Simulation summary

## BeMnSi₂O₆ (C2/c)
r²SCAN+U results
conduction-band effective mass: 0.53 m₀